DFT results

Calculations on the Pd-Au-Sn compound PdAuSn2 (space group #164) with LDA yield an E_form of -0.42 eV per atom.

Calculations on MgCdZn2Te4 (space group I-42m) with r²SCAN yield an E_form of -0.67 eV per atom.